* Y₂Rh₂Ga in C2/c, monoclinic: r²SCAN unscreened intraband plasma energy 2.46 eV, smallest eigenvalue of the unscreened plasma frequency tensor 1.75 eV, lowest plasmon excitation energy 12.38 eV, LSPR quality factor −ε′/ε″ (λ = 633 nm) 0.01, solar-weighted absorptance of an optically thick sample 43 %, visible light transmittance of a 10 nm film 27 %
* MgNi₃Al₉ in C2/m, monoclinic: r²SCAN volume per atom 14.5 A^3/atom
* Rb2KMn3Br9 in R-3m: r2SCAN+U+rVV10 shifted to the HSE06 gap n_∞ 1.83, ion-clamped dielectric constant 3.36, real part of the complex refractive index at 589 nm 1.88, long-wavelength birefringence 0.011, Δn(589 nm) 0.011, Abbe no. 29
* Pu₃PbH in Pm3̄m, cubic: r²SCAN reflectivity at 450 nm 45 %, reflectivity at 550 nm 52 %, reflectivity at 633 nm 54 %, reflectivity at 650 nm 54 %